Computed values

## tetragonal WMgSr2O6, (101) surface plane, outermost layer half a layer of Mg, subsurface O, from the bulk band edges
DFT (r2SCAN) results
conduction band minimum below the vacuum level: 1.15 eV

## M-type TaLuO4 [C2/c, #15], (010) surface plane, outermost layer 2 O, subsurface Lu, from the bulk band edges
DFT (r2SCAN) results
conduction band minimum below the vacuum level: 3.38 eV